[DFT-PBEsol] Fe3Co3PtNi5 (Pm, no. 6), +2.4% strain along [001], no Poisson relaxation: magnetization M = 1.37 μ_B/atom
[DFT-PBEsol] CoFePt6 (I4/mmm, no. 139): magnetization M = 0.00 μ_B/atom
[DFT-PBEsol] MnFeP2Se6, atomically thin sheet: magnetization M = 0.50 μ_B/atom
[DFT-PBE] Fe2Co4InGe (R-3m, no. 166): magnetization M = 1.37 μ_B/atom
[DFT-r2SCAN] Zn3NiBr8, atomically thin sheet: magnetization M = 0.17 μ_B/atom
[DFT-PBE] BaCr4Bi12 (Immm, no. 71): magnetization M = 0.00 μ_B/atom
[PBE+U] Ag2Co2TeO6 (C2/m): magnetization M = 0.00 μ_B/atom
[DFT-PBE] MnAl4 (Im-3m, no. 229), with the lattice vectors of MnGa4: magnetization M = 0.00 μ_B/atom
[DFT-PBE] Fe5Ni (Cmmm), at 7.5 GPa: magnetization M = 2.11 μ_B/atom
[DFT-PBEsol] CoNiCuAl3 (Pm), -2.25% biaxial strain in the (010) plane: magnetization M = 0.07 μ_B/atom
[vdW-DF-C09] FeNiB2 (Amm2, no. 38): magnetization M = 0.21 μ_B/atom
[DFT-PBEsol] LiMnSeTe (Cm, no. 8), +3% strain along [100], no Poisson relaxation: magnetization M = 0.00 μ_B/atom